First-principles data

Compound & Space group & System & Theory & Result \\
\hline
BaGa2Te4 & Cccm & temperature: 300, grain: 50 & r²SCAN & τ_4ph⁻¹/τ_tot⁻¹ for heat-carrying modes (r2SCAN-BTE, T = 300 K) 8 %; phonon mean free path at 50% cumulative lattice thermal conductivity at 300 K (BTE, r2SCAN) 24.8 nm; fraction of bulk lattice thermal conductivity retained at a grain size of 50 nm at 300 K (r2SCAN) 62 % \\
SbO(OH) & P21 & - & r2SCAN+D4 & V/N 12.9 Å^3/atom \\
BaMg2SnGe & P4/nmm & wavelength: 633, thickness: 10 & r2SCAN+rVV10 & yellowness (b*) -6; CIELAB chroma 6; solar absorptivity of a planar surface 49 %; light transmittance τ_v of a layer of thickness 10 nm under daylight illumination 23 %; width of the hyperbolic energy window 0.87 eV; reflectance difference between polarizations at 633 nm 13 points \\
(HF)3(NF3) & R-3 & - & r2SCAN+D3 & V/N 11.4 Å^3/atom \\
BaTeF6 & Pm & - & r²SCAN & compression modulus 36 GPa \\
Be2P2S6 & C2/m & - & HSE06 & calculated E_gap 3.06 eV \\
RbIr2P2 & I4/mmm & - & r2SCAN+rVV10 & calculated E_gap 0.00 eV \\
CaYCuAs2 & P63mc & - & r²SCAN & V/N 21.9 Å^3/atom \\
LaIr2Ge2 & I4/mmm & - & r²SCAN & ΔH_f -0.85 eV/atom \\
CdSnGeS4 & I-4 & - & DD-RSH-CAM with spin-orbit coupling & calculated E_gap 2.28 eV \\
PbBrCl & Pnma & - & rev-vdW-DF2 & V/N 27.5 Å^3/atom \\
Sn3Se2S4 & P-3m1 & - & HSE06 & calculated E_gap 0.90 eV \\